Computed values

compound & space group & case & method & remark & result \\
\hline
zinc-blende GaP & F-43m & Mg on Ga's site next to a vacancy of P, charge -3, spin 1/2, about Cs symmetry, nucleus: Ga with 3 P at 2.42 to 2.51 Å and 1 Mg at 2.95 Å, with the most spin, mean of 2 alike & PBEsol on HSE06 geometries & the isotropic part lacks core polarization & gallium-69 contact hyperfine constant 1614 MHz; axial hyperfine coupling constant b of ⁶⁹Ga (with A∥ = a + 2b) 24.6 MHz \\
amorphous Ga-Zn mixed oxide with a molar Ga-to-Zn ratio of 1:5 & - & O atom (bonded to 4 Zn; 3.32 Å from the defect) at an O vacancy (charge 0; the missing O was bonded to 1 Ga and 3 Zn; nearest metals Zn at 1.5 Å, Zn at 1.6 Å, Zn at 1.6 Å, Ga at 2.6 Å and Zn at 3.2 Å) & r2SCAN meta-GGA & such values missed their lab check; a learned potential made the glass & electric quadrupole coupling constant C_Q of the O-17 nucleus 1.88 MHz; asymmetry η$_Q$ of the quadrupole coupling tensor 0.53 \\
HCO adsorbed on a (321) molybdenum surface already carrying 1.8 acetylacetonate groups per square nanometer & - & 1.67 nm² cell, acac: acetylacetonate & rev-vdW-DF2 & the layer has a lower arrangement that the search missed & nearest surface Mo distance from adsorbate C 2.12 angstrom; nearest surface Mo distance from adsorbate O 2.06 angstrom; C–H bond length in the adsorbate 1.11 angstrom; C–O bond length in the adsorbate 1.44 angstrom \\
reaction Rh(cod)(Cp)* + O* → Rh(Cp)* + cyclo[CH(O)CH2CH2CHCHCH2CH2CH]* on Rh(111) precovered with 5.1 O per nm² & - & 1.57 nm² cell, cod: 1,5-cyclooctadiene & harmonic transition-state theory on RPBE//rev-vdW-DF2 & the barrier may be too high, as the path starts above the reactants' lowest state; only an estimate, as no saddle converged; may be too fast, as any rise to the separated fragments isn't counted & log10 of the forward rate constant in site⁻¹ s⁻¹ at 200 °C and unit coverages -22.4; log10 of the forward rate constant in site⁻¹ s⁻¹ at 300 °C and unit coverages -16.2; log10 of the forward rate constant in site⁻¹ s⁻¹ at 400 °C and unit coverages -11.9 \\
α-cristobalite SiO$_2$(101) bearing 4.9 single silanol groups per nm² & - & one impact of a neutral 25 eV Ar atom, incident along the normal, aimed at a point 0.1 Å from the highest Si atom, on a line that passes 0.87 Å from O at the top and 1.68 Å from H 0.1 Å above the top, slab at 0 K, at the moment of the greatest force on the projectile & r2SCAN meta-GGA & not checked against measurements; one trajectory, not a mean & E$_{pot}$ relative to the resting slab plus the isolated projectile 6.62 eV \\
interstitial O near the orthorhombic HfO$_2$(100)/amorphous SiO$_2$ interface & - & 1.2 Å into the amorphous SiO2 from interface 1, bonded to 2 O at charge +2, bonded to 1 Hf + 1 Si at charge -2, Fermi level at the VBM of orthorhombic HfO2, against O2 molecules & r2SCAN meta-GGA & one site in one model; includes a wider rearrangement of the stack; the defect moves or rebonds away from this site; its depth differs with its charge; not checked against measurements & defect formation energy E$_f$ for q = +2 0.15 eV; defect formation energy E$_f$ for q = +1 -0.08 eV \\
intact N$_2$ molecule in the interstitial space of amorphous In–Ga–Zn oxide (In/Ga/Zn = 3/2/1) & - & mean over sites next to voids & HISS & a learned potential made the glass; not checked against measurements; a lower hop is often missed; one hop doesn't show how mobile it is & lowest single-hop migration barrier of N$_2$ in charge state 0 1.65 eV \\
clean In$_{0.5}$Ga$_{0.5}$As(110) surface & - & O atom (bonded to O, and to Ga and In of the surface) of intact adsorbed O2, coverage = 0.69/nm2 & r²SCAN+rVV10 & the alloy is an ordered stand-in; a bond of the surface opens & length of the O–O bond 1.50 angstrom; O(adsorbate)-Ga(surface) bond distance 1.91 angstrom; O(adsorbate)-In(surface) bond distance 2.39 angstrom; perpendicular height above the outermost heavy atom of the adsorbate-free substrate -1.3 angstrom \\
gaseous Si(nPr)(OMe) & - & name: methoxo(propyl)silicon & binary-encounter-Bethe (BEB) theory on G0W0 levels//ωB97X-D3(BJ) & not checked against measurements & total electron impact ionisation cross-section at 10 eV 0.423 Å²; total electron impact ionisation cross-section at 12 eV 0.987 Å²; total electron impact ionisation cross-section at 15 eV 2.85 Å²; total electron impact ionisation cross-section at 20 eV 6.75 Å²; total electron impact ionisation cross-section at 30 eV 12.3 Å²; total electron impact ionisation cross-section at 50 eV 16.7 Å² \\
In vacancy in the interfacial region between Al$_2$O$_3$ and the As-terminated In$_{0.5}$Ga$_{0.5}$As(001) substrate & - & 2.3 Å toward the In$_{0.5}$Ga$_{0.5}$As interior from interface 2, at the lower, As-terminated (001) face of In$_{0.5}$Ga$_{0.5}$As against Al$_2$O$_3$, 4 As neighbour shell & HSE06 hybrid DFT & one site in one model; the defect moves or rebonds away from this site & total spin magnetisation in charge state +1 0.00 μB; d(As–As), shortest across the vacancy in the +1 charge state 2.48 angstrom \\
amorphous In-Ga mixed oxide with a molar In-to-Ga ratio of 1:2 & - & O atom (bonded to 1 In and 2 Ga; 2.72 Å from the defect) at an O vacancy with one H 2.3 Å away (charge -1; as H on metal; the missing O was bonded to 1 In and 3 Ga; the metals nearest to the vacant site are Ga at 1.6 Å, Ga at 1.7 Å, Ga at 2.3 Å, In at 2.7 Å and Ga at 3.3 Å) & HSE06 on r²SCAN geometries & such values missed their lab check; a learned potential made the glass; metals trap two of the electrons, and in HSE06 such forms are almost never as stable as charge +1; the sign means little, as η is near 1 & electric quadrupole coupling constant C_Q of the O-17 nucleus -4.32 MHz \\
InP (indium monophosphide) & No. 216 & ordered alloy with arsenic at a site fraction x = 1/8 on the phosphorus sublattice, electrically neutral F$\bar{4}$3m cell of In$_8$P$_7$As, tensile test along [111], fully relaxed apart from the imposed strain & r2SCAN meta-GGA & on a k-mesh that may miss the band edges & theoretical HOMO–LUMO gap under 0% tensile strain (zero if the dopant introduces carriers) 0.88 eV; theoretical HOMO–LUMO gap under 1% tensile strain (zero if the dopant introduces carriers) 0.82 eV; theoretical HOMO–LUMO gap under 2.5% tensile strain (zero if the dopant introduces carriers) 0.71 eV; theoretical HOMO–LUMO gap under 5% tensile strain (zero if the dopant introduces carriers) 0.50 eV; theoretical HOMO–LUMO gap under 7.5% tensile strain (zero if the dopant introduces carriers) 0.28 eV; theoretical HOMO–LUMO gap under 10% tensile strain (zero if the dopant introduces carriers) 0.00 eV \\
monoclinic zirconium(IV) oxide & No. 14 & Si-on-Zr substitution next to a Mg-on-Zr substitution, charge -1, spin 1/2, about C1 symmetry, nucleus: Si with 4 O at 1.60 to 1.68 Å, part of the defect, 3.28 Å from the atom with the most spin & DD-PBE0 on HSE06 geometries & this charge is never the stable one & ∫(ρ↑ − ρ↓) dV over the atom's Voronoi cell -0.001 electrons \\
elementary step SiH$_3$Cl* → SiH$_3$* + Cl* on CoSi(100) (Co/Si termination, PF$_3$ precoverage 4.3 nm⁻²) & - & surface cell area 1.17 nm² & harmonic transition-state theory on optB88-vdW//rev-vdW-DF2 & the same calculation in rev-vdW-DF2 missed its lab check on clean surfaces' barriers & log10 of the reverse reaction rate per site in s⁻¹ at unit coverages and 300 °C 5.1; log10 of the reactive uptake coefficient at 300 °C, excluding site blocking by the layer -2.0 \\
4H-carborundum & - & vanadium-on-Si substitution next to a F-on-C substitution, 4H polytype, charge 0, spin 1, on the hexagonal site of Si and the quasi-cubic site of C, about Cs symmetry, nucleus: V with 1 F at 1.95 Å and 3 C at 1.99 to 2.01 Å, part of the defect and with the most spin & PBEsol on HSE06 geometries & transition-metal guests' couplings missed their lab check; the orbital term is left out, and may be large & isotropic hyperfine constant a$_{iso}$ of vanadium-51 -44.4 MHz; axial anisotropy (A$_∥$ − A$_{iso}$)/2 of the ⁵¹V hyperfine tensor -35.5 MHz \\
bare, unpassivated (001) surface of the monoclinic polymorph of HfO$_2$ & - & surface O atom (bonded to 2 Hf, and to Si of the adsorbate; 0.2 Å below the adsorbate-free surface's top heavy atom; one of 2 alike) beside intact adsorbed Si2Cl6, coverage = 0.95/nm2 & HSE06 ΔSCF on r²SCAN+rVV10 geometries & its lab check passed, but had no case like this; the surface is metastable, as it has a lower form; at best metastable, as a reacted form is lower & O 1s core-level binding energy (CLBE, from the surface's pre-adsorption vacuum level, aligned to one measured peak) 535.75 eV; ΔBE(O 1s) vs. the substrate peak -0.29 eV \\
isolated Ru atom adsorbed at the B-type ledge of Pd(111) (triangular microfacet geometry) & - & - & RPBE & the adatom is metastable, as it's lower once it enters or rearranges the surface; the slab's magnetism may be an artefact & step-foot site energy referenced to the terrace -0.894 eV \\
glassy In$_2$O$_3$ & - & In atom (bonded to 5 O at 2.05 to 2.32 Å), pristine structure from quench run 6 & r2SCAN meta-GGA & such values missed their lab check, which had only other elements; a learned potential made the glass & ¹¹⁵In NMR quadrupolar coupling parameter C_Q -189 MHz; asymmetry η$_Q$ of the quadrupole coupling tensor 0.30 \\
the gas-phase protolysis PtF6 + HI → PtF5I + HF & - & - & r²SCAN-D4//ωB97X-D3(BJ) & the same calculation in ωB97M-V missed its lab check on activation energies; one step's saddle wasn't found in DFT; strong spin-orbit coupling is left out & TS enthalpy at 298 K vs. separated reactants (triplet path, step 2 of 2) -73.1 kJ/mol \\
the aqueous cleavage of the Si-Si bond of Si(OH)3-SiH2SiH3 (a cluster model of silicon) by water & - & 3 further explicit waters, in pure water, associative path & ωB97M-V/SMD//B3LYP-D4 & this method missed its lab check & relative electronic energy of the pre-reactive complex (separated reactants set to zero) -44.1 kJ/mol; TS1 electronic energy relative to the free reactants (Si-O bond forms) -1.1 kJ/mol; electronic energy of INT1 (adduct) relative to the isolated reactants -4.3 kJ/mol; ΔE$_{TS2}$ vs. isolated reactants, Si-Si scission + H transfer 33.6 kJ/mol; electronic energy of the post-cleavage intermediate Int2 (new ligand on the central atom) relative to the separated-reactant asymptote 9.2 kJ/mol; third transition-state electronic energy for 2 hydrogen transfers, referenced to infinitely separated reactants 21.8 kJ/mol \\
Ge$_{0.875}$Sn$_{0.125}$(001) 2×1 surface with spectator H adatoms away from the reaction site, its in-plane lattice fixed to that of Ge (−1.9% strain) & - & reaction SiH2Cl2(g) → SiH2Cl* + Cl* (dissociative adsorption) at the two atoms of one dimer (bare Ge and bare Ge), 2.56 nm² surface cell & HSE06-D3(BJ)//r²SCAN+rVV10 & r2SCAN+rVV10 missed its lab check on barriers; one random arrangement of the alloy & activation barrier relative to the adsorbed state 0.51 eV; apparent activation energy (TS relative to the separated reactants) -0.10 eV; reverse activation barrier E$_a$(rev) 1.66 eV; overall activation energy, largest rise from any state to a later one 0.51 eV \\
amorphous Ga-Zn mixed oxide with a molar Ga-to-Zn ratio of 2:1 & - & O atom (neighbours Ga at 1.82 Å (which has 4 O), Ga at 1.89 Å (5 O), Ga at 2.00 Å (5 O)), pristine structure from quench run 4, 1 eV line broadening, absolute energy scale set by the measured peak of ZnO & r²SCAN with half a core hole & such values missed their lab check; a learned potential made the glass & onset energy of the oxygen K-edge NEXAFS spectrum at the 0.25 Mb level 532.95 eV; center of gravity of the O K-edge absorption from 528 to 548 eV 539.37 eV; position of the 1st of 3 absorption peaks at the O K edge 535.7 eV; photon energy of O K-edge absorption peak 2 of 3 539.9 eV; photon energy at the 3rd of 3 O K-edge absorption maxima 544.4 eV \\
vacuum-separated ZrO$_2$ (001) slab containing 6 cation planes and constructed from the non-centrosymmetric orthorhombic structure (space group Pca2_1) & - & c-axis polarization, 1×2 cell (53 Å²) containing 1 O vacancy and 2 In in place of Zr, the dopants in the outermost cation plane on the P+ side, with 2 OH⁻ adsorbed on P+ and 2 H⁺ on P− & r²SCAN on r²SCAN+rVV10 geometries & the same calculation in r2SCAN+rVV10 missed its lab check; includes a lasting rearrangement of the host; includes a rearrangement of a face with the dopants in the middle & In segregation energy relative to the film center, negative when favorable -0.135 eV per In \\
P-4m2 phase of InAlP$_2$ with carbon substituted for 3.12% of its indium atoms (3.4×10²⁰ dopants per cm³) & - & chemically ordered alloy, neutral supercell dopants, host r2SCAN lattice constants, m site symmetry, SOC neglected & r2SCAN meta-GGA & not checked against measurements; another form is close in energy, and other methods may prefer it; one dopant per cell can't show mixed charge states & host-band free-carrier density normalised to the dopant density 0.00 \\
ligand redistribution MoF$_5$(g) + AlI$_3$(g) → MoF$_4$I(g) + AlFI$_2$(g) & - & - & r²SCAN-D4//ωB97X-D3(BJ) & not checked against measurements & Δ$_r$H(298 K) -42.8 kJ/mol \\
one additional O atom incorporated in an amorphous Ni$_{60}$Nb$_{40}$ matrix & - & averaged over cells, most stable site half occupied in equilibrium with ideal triplet O$_2$ gas & PBEsol on rescaled r²SCAN geometries & not checked against measurements; a most stable site has a host atom moved to another place, and a lower one may have been missed; a learned potential made the glass & log₁₀[p$_{gas}$(25 °C)/bar] -111.0; log₁₀[p$_{gas}$(100 °C)/bar] -86.8; log₁₀[p$_{gas}$(400 °C)/bar] -44.1 \\
amorphous In-Zn mixed oxide with a molar In-to-Zn ratio of 1:2 & - & O atom (bonded to 1 In and 3 Zn; 2.66 Å from the defect) at an O vacancy holding two H (charge +2; as one H on metal and a hydroxyl; the missing O was bonded to 2 In and 2 Zn; nearest metals Zn at 1.9 Å, In at 2.4 Å, Zn at 2.7 Å, In at 2.7 Å and Zn at 3.1 Å) & LAK on r²SCAN geometries & such values missed their lab check; a learned potential made the glass; the sign means little, as η is near 1 & electric quadrupole coupling constant C_Q of the O-17 nucleus 2.44 MHz \\
wurtzite GaN & P63mc & B on Ga's site next to interstitial F, charge 0, C1 but nearly Cs symmetry, local vibrational mode: the 6th highest of 7, in a phonon gap & r2SCAN meta-GGA & its lab check passed, but had no case like this & isotopic shift Δν in the harmonic approximation (¹⁰B relative to ¹¹B at the B atom of the defect) 3.4 cm⁻¹; change in harmonic vibrational frequency upon ¹⁵N labeling of one ¹⁴N located 1.63 Å from the B of the defect -5.5 cm⁻¹ \\
vacancy-trapped H atom on an O site in amorphous In–Ga–Sn–Zn–O, In:Ga:Sn:Zn = 2:1:1:2 & - & site-averaged, E$_F$ at the CBM, relative to ½O$_2$ and ½H$_2$ & HSE06 (relaxed in HSE06) & a learned potential made the glass; not checked against measurements; some of its traps are shallow in r2SCAN, and may ionise in a larger cell; at some sites another trap is over 1 eV lower & E^f (q = -1) 4.52 eV \\
AlCl4* → AlCl3* + Cl* on Al/Ru-terminated RuAl(110) & - & - & harmonic transition-state theory on optB88-vdW//rev-vdW-DF2 & the same calculation in rev-vdW-DF2 missed its lab check on barriers & log10 of the rate constant of the forward reaction in s⁻¹ at 200 °C 9.3; log10 of the rate constant of the forward reaction in s⁻¹ at 300 °C 9.8; log10 of the rate constant of the forward reaction in s⁻¹ at 400 °C 10.2; log10 of the reverse reaction rate per site in s⁻¹ at unit coverages and 300 °C 5.8 \\
amorphous Ga-Zn mixed oxide with a molar Ga-to-Zn ratio of 1:2 & - & O atom (bonded to 1 Ga and 3 Zn; 3.22 Å from the defect) at an O vacancy (charge 0; the missing O was bonded to 1 Ga and 3 Zn; nearest metals Zn at 1.5 Å, Ga at 1.7 Å, Zn at 2.2 Å, Zn at 2.2 Å and Zn at 3.3 Å) & HSE06 on r²SCAN geometries & such values missed their lab check; a learned potential made the glass; the sign means little, as η is near 1 & electric quadrupole coupling constant C_Q of the O-17 nucleus 3.94 MHz \\
substitutional Mn at a site 2.3 Å below the Ru(10$\bar{1}$1) surface & - & - & RPBE on rescaled rev-vdW-DF2 geometries & the same calculation in rev-vdW-DF2 missed its lab check on pure metals & substitutional defect formation energy E$_f$ (μ_Mn from the isolated atom, μ_Ru from the elemental solid) -3.32 eV; E$_{seg}$ (vs. equivalent site 4.4 Å deep, negative when this site is preferred) -0.11 eV \\